Computed values

Compound & Symmetry & System & Theory & Remark & Result \\
\hline
GaLiK$_2$As$_2$ & Cmce & (110) surface, 4.8 Å thick film & r²SCAN+rVV10+SOC & - & γ$_{surf}$ 0.53 J/m² \\
silver thioaluminate & Pna2$_1$ & (100) surface, 6.6 Å thick film & DFT-HSE06 & - & ionization potential 6.24 eV \\
Cd$_4$MgS$_3$Se$_2$ & P1 & neutral vacant selenium site (next to 2 Cd and 2 Mg), 30-atom cell, chemical potentials of the pure elements & r²SCAN+D3(BJ) & doubtful: it includes the strain energy of another functional's geometry & formation enthalpy 3.70 eV \\
Zn$_5$AuNi$_6$ & P2/m & (001) surface, 6.2 Å thick film & r²SCAN+rVV10 & doubtful: the cell's symmetry or starting geometry may have kept it from a lower structure & work function φ 4.95 eV \\
IrRu$_5$V$_2$ & Amm2 & - & OFR2 & - & mean density of states in a window of roughly ±0.4 eV centred on E$_F$ 1.128 states/eV per atom \\
Cr$_4$Mo & I4/m & neutral vacant chromium site, Mo-rich case, periodic cell with 25 atoms & DFT-r2SCAN & - & formation enthalpy 3.06 eV \\
Cu$_2$RhBa & R3m & - & r²SCAN+SOC & doubtful: the average over energy may be far from the value at the Fermi level itself, and can even change the other way & mean density of states in a window of roughly ±0.4 eV centred on E$_F$ 0.531 states/eV per atom \\
InRuLa$_3$ & P6$_3$/mmc & - & PET-OMat-S (machine-learned potential) & - & elastic tensor component C$_{44}$ 17.87 GPa; polycrystalline Poisson's ratio ν (Hill average) 0.258; aggregate compressional wave velocity V$_P$ 3.055 km/s; transverse elastic wave velocity in the polycrystal 1.746 km/s; θ$_D$ from the mean sound velocity 184.5 K \\
VMg$_3$O$_4$ & Pm$\bar{3}$m & neutral vacant vanadium site, 32 atoms per supercell & DFT-r2SCAN & - & average nearest-neighbor outward relaxation at the defect site 0.138 Å; largest atomic shift in the host crystal 0.141 Å \\
Co$_3$Ru$_3$Ge$_2$Si$_4$ & Amm2 & neutral cobalt on the silicon site (next to 4 Co, 2 Ge, 4 Ru and 4 Si), 36-atom cell, chemical potentials of the pure elements & DFT-HSE06 & doubtful: it includes the strain energy of another functional's geometry & formation enthalpy -0.04 eV \\
SnTiSSe$_3$ & Cm & - & HSE06+D3(BJ) & doubtful: it includes the strain energy of another functional's geometry & formation enthalpy -0.83 eV/atom \\
Ru$_2$CsAs$_2$ & I4/mmm & neutral ruthenium on the arsenic site, 25-atom cell, chemical potentials of the pure elements & DFT-PBEsol & - & formation enthalpy 4.30 eV \\
VTe$_5$ & Cmcm & - & rVV10 & - & lowest zone-center optical phonon frequency (negative if imaginary) 19.25 cm⁻¹ \\
SnHf$_2$S$_2$Se$_4$ & P3m1 & substitutional arsenic impurity at the selenium site (site 2 of 4), sublattice concentration 1/16 & SCAN+rVV10 & doubtful: the cell isn't fully relaxed & total spin magnetic moment of the cell 0.556 μ_B; maximum local spin moment 0.124 μ_B \\
MoW$_2$ & - & (101) surface slab, approx. thickness: 12 Å, orientation: {310} (parent cubic basis), substitution: Cr for outermost W & optB86b-vdW & - & mean density of states in a window of roughly ±0.2 eV centred on E$_F$ 0.840 states/eV per atom; spin polarisation in the vicinity of the Fermi level 17.93 %; maximum local spin moment 1.730 μ_B \\
VNb$_2$Ta$_3$C$_6$ & C2/m & - & PET-OMat-S (machine-learned potential) & - & polycrystalline shear modulus in the Voigt-Reuss-Hill approximation 167.3 GPa; Young's modulus (Voigt–Reuss–Hill average) 422.1 GPa; polycrystalline Poisson's ratio ν (Hill average) 0.262; aggregate compressional wave velocity V$_P$ 6.953 km/s; transverse elastic wave velocity in the polycrystal 3.950 km/s; θ$_D$ from the mean sound velocity 588.0 K \\
silver aluminium oxide & P6$_3$/mmc & (10$\bar{1}$0) surface, 12.5 Å thick film & HISS & - & ionization potential 6.28 eV \\
Fe$_4$Mn & I4/mmm & - & PET-OMat-S (machine-learned potential) & - & formation enthalpy 0.03 eV/atom \\
GaPt$_2$Mg & P4/mmm & neutral vacant platinum site, 32-atom cell, chemical potentials of the pure elements & DFT-PBEsol & - & formation enthalpy 1.82 eV \\
L12 TiIr3 & Pm-3m & (111) surface, 6.6 Å film & DFT-r2SCAN & - & γ$_{surf}$ 2.73 J/m² \\
ZnCu$_3$Mg$_2$ & P6$_3$/mmc & neutral magnesium on the zinc site, 36 atoms per supercell & DFT-r2SCAN & - & average nearest-neighbor outward relaxation at the defect site 0.055 Å; largest atomic shift in the host crystal 0.057 Å \\
La$_2$OS$_2$ & - & (010) surface slab, slab thickness of about 8 Å, indexed in the ordered cell, S atoms nearest the surface replaced with Se & DFT-r2SCAN & - & electron affinity χ 2.90 eV \\
L12 SnPd$_3$ & - & (311) surface, 7.2 Å thick film & DFT-r2SCAN & - & γ$_{surf}$ 1.51 J/m² \\
NiIrBaSi$_2$ & I$\bar{4}$m2 & substitutional manganese impurity at the iridium site, sublattice concentration 1/5 & BEEF-vdW & doubtful: it includes the strain energy of another functional's geometry & substitution energy E$_{sub}$ 1.15 eV \\
NdAl₂Ge₂ & No. 164 & (112̄0) slab, film 4.2 angstroms in thickness & PBEsol+SOC & - & mean density of states in a window of roughly ±0.2 eV centred on E$_F$ 1.304 states/eV per atom; maximum local spin moment 3.183 μ_B; maximum magnitude of the site-projected orbital moment 1.978 μ_B \\
Ga$_3$Zn$_3$V & R$\bar{3}$m & - & HSEsol & - & calculated E$_{gap}$ 0.00 eV \\
wolframite-type scandium orthoniobate & - & substitutional phosphorus impurity at the oxygen site (next to 1 Nb and 2 Sc), sublattice concentration 1/16 & DFT-PBEsol & - & total spin magnetic moment of the cell 1 μ_B; maximum local spin moment 0.321 μ_B \\
Sc$_3$Te$_4$ & C2/m & - & DFT-r2SCAN & - & volume 29.0 Å3/atom \\
Al$_4$Np & Imma & (100) surface, 4.4 Å thick film & DFT-r2SCAN & not the ground state & γ$_{surf}$ 1.24 J/m² \\
SnSiS2Te2 & P21 & - & PET-OMat-S+D3(BJ) (machine-learned potential) & - & incompressibility 14 GPa \\
Sn$_3$Pt$_2$IrRu$_3$Ti$_3$ & Imm2 & - & MACE-MPA-0 (machine-learned potential) & - & transverse elastic wave velocity in the polycrystal 2.516 km/s; θ$_D$ from the mean sound velocity 334.1 K \\
GaIn$_5$TeSe$_5$ & - & nanosheet & BEEF-vdW & doubtful & ionization potential 5.93 eV \\